Simulation summary

ωB97M-V//ωB97X-D3(BJ) run on gas-phase reaction RuO4 + B(OH)(OSiH3)2 → RuO3(OB(OSiH3)2)(OH), second reactant: a molecular model of boron's hydroxyl; surface modeled: silica finished: quantum tunnelling correction factor at 100 °C from the Eckart model for the highest transition state = 1.8, quantum tunnelling correction factor at 200 °C from the Eckart model for the highest transition state = 1.5, quantum tunnelling correction factor at 300 °C from the Eckart model for the highest transition state = 1.3, quantum tunnelling correction factor at 400 °C from the Eckart model for the highest transition state = 1.2
ωB97M-V//ωB97X-D3(BJ) run on gas-phase ligand-exchange reaction BCl₃ + AlH(CH₃)₂ → BHCl₂ + Al(CH₃)₂Cl finished: quantum tunnelling correction factor at 100 °C from the Eckart model for the highest transition state = 1, quantum tunnelling correction factor at 200 °C from the Eckart model for the highest transition state = 1, quantum tunnelling correction factor at 300 °C from the Eckart model for the highest transition state = 1, quantum tunnelling correction factor at 400 °C from the Eckart model for the highest transition state = 1
ωB97M-V//ωB97X-D3(BJ) run on the gas-phase reaction Ru(chd)(CO)2 + Si(OH)(OSiH3)3 → RuH(OSi(OSiH3)3)(chd)(CO)2, second reactant: a molecular model of a lone silanol; surface modeled: silica; chd: 1,3-cyclohexadiene finished: quantum tunnelling correction factor at 100 °C from the Eckart model for the highest transition state = 2.7, quantum tunnelling correction factor at 200 °C from the Eckart model for the highest transition state = 1.8, quantum tunnelling correction factor at 300 °C from the Eckart model for the highest transition state = 1.5, quantum tunnelling correction factor at 400 °C from the Eckart model for the highest transition state = 1.3
ωB97M-V//ωB97X-D3(BJ) run on gas-phase oxidative-addition pathway from CuCl + HI to CuHClI finished: Eckart tunneling correction factor at 100 °C for the highest transition state on the triplet path = 1.3, Eckart tunneling correction factor at 200 °C for the highest transition state on the triplet path = 1.2, Eckart tunneling correction factor at 300 °C for the highest transition state on the triplet path = 1.1, Eckart tunneling correction factor at 400 °C for the highest transition state on the triplet path = 1.1